[DFT (r2SCAN)] hexagonal Ni2LaCaSb2 [P63/mmc]: real permittivity ε′ at 633 nm = -0.09, imaginary part of the relative permittivity at 633 nm = 13
[DFT (r2SCAN)] CrAl3 [I4/mmm]: interband contribution to ε_2 at 0.5 eV = 24, interband contribution to ε_2 at 0.75 eV = 29, interband contribution to ε_2 at 1 eV = 32, interband contribution to ε_2 at 1.25 eV = 33, interband contribution to ε_2 at 1.5 eV = 26, interband contribution to ε_2 at 2 eV = 28
[DFT (r2SCAN)] tetragonal Ga3Ti [I4/mmm]: volume = 15.4 Å3/atom
[DFT (r2SCAN)] Na2CaNpF8 [I-4m2]: magnitude of the Np spin magnetic moment with spin-orbit coupling = 2.52 μB, net spin moment with SOC = 2.88 μB per formula unit
[DFT (r2SCAN)] Sc3Ni2Ga9 [Immm]: volume = 16.0 Å3/atom
[r2SCAN+rVV10 shifted to the HSE06 gap] monoclinic Sn2Hg3Rb2S8 [P21/c]: calculated onset energy in excess of the band gap E_g = 0.08 eV, direct optical absorption onset E_onset at 10 μm⁻¹ = 3.48 eV, direct contribution to the absorption coefficient at 589 nm = 0.00 per μm, ideal solar conversion efficiency of a 0.5 micron thick PV cell without phonon-assisted absorption = 6.8 %
[DFT (r2SCAN)] tetragonal Ir4CoLa2P3 [P-4m2]: first-neighbor distance r(Ir–P) = 2.36 angstrom, first-neighbor distance r(Co–Ir) = 2.42 angstrom, first-neighbor distance r(La–P) = 3.15 angstrom
[DFT (r2SCAN)] tetragonal Ag6SrSb2 [P4/mmm]: N(E_F) with SOC = 0.31 per eV per atom
[r2SCAN+rVV10] Tl2SrTa2O7 [C2/m]: heat of formation = -2.70 eV atom⁻¹
[DFT (r2SCAN)] rhombohedral RbTlSe2O8 [R-3]: ⟨q_Bader⟩(Rb) = 0.91 e, ⟨q_Bader⟩(Tl) = 1.82 e, ⟨q_Bader⟩(Se) = 2.95 e, ⟨q_Bader⟩(O) = -1.08 e
[hybrid DFT (HSE06)] orthorhombic AlIn3F6 [Immm]: calculated energy gap = 3.53 eV
[DFT (r2SCAN)] orthorhombic CuLa2N [Cmcm]: 44 component of the elastic stiffness tensor in Voigt notation = 34.0 GPa, 55 component of the elastic stiffness tensor in Voigt notation = 35.9 GPa, 66 component of the elastic stiffness tensor in Voigt notation = 23.3 GPa